DFT results

Task: estimate the r2SCAN+D4 result for SbNH₂Cl₈ (space group #5).
Answer: ρ_calc 2.56 g cm⁻³ and ΔE vs. competing phases 131 meV/atom

Task: estimate the HSE06 result for KLiSO₄ (space group #82).
Answer: net spin moment 0.00 μB/atom

Q: What does r2SCAN+rVV10 give for Ni5V2O8F4 (space group P-1)?
A: The net spin moment is 0.00 μB/atom.

Q: What does HSE06 give for LaCe2I2Br5 (space group I4/mmm)?
A: The atomic volume is 32.6 Å^3/atom.

Task: estimate the HSE06 result for PdCl2 (space group C2/m).
Answer: theoretical lowest direct bandgap 2.75 eV

Q: What does spin-polarised G₀W₀@HSE06 (with PBE+U's spin-orbit coupling added) give for FeO (space group #11) (start: HSE06)?
A: The HSE06+G0W0 band gap with spin-orbit coupling is 1.61 eV, the energy separation between spin-up and spin-down conduction band minima from one-shot GW on HSE06 with spin-orbit interaction is 0.00 eV and the energy of the lowest unoccupied d state above the CBM (G0W0 on HSE06, with SOC) is 2.23 eV.

Q: What does r2SCAN+rVV10 give for Co4Te3Se (space group Pmm2)?
A: The ρ_calc is 8.23 g cm⁻³, the ΔE vs. competing phases is 98 meV/atom, the cohesive energy is 3.86 eV atom⁻¹ and the DOS at EF is 0.55 per eV per atom.

Q: What does PBE give for La3Os2O10 (space group C2/m)?
A: The ρ_calc is 7.89 g cm⁻³, the ΔE vs. competing phases is -33 meV/atom, the cohesive energy is 6.37 eV atom⁻¹ and the DOS at EF is 0.15 per eV per atom.

Q: What does PBE give for K₄NbSb₃O₁₂ (space group #166) (compare: mixture)?
A: The electronic band gap at the PBE level is 2.04 eV.

Task: estimate the r2SCAN result for α-YSF.
Answer: B0 114 GPa

Task: estimate the r2SCAN result for PbBiFeSe₄ (space group #44).
Answer: net spin moment 0.00 μB/atom

Q: What does PBE give for Li₃SiF₇ (space group #146)?
A: The E_form is -3.05 eV atom⁻¹.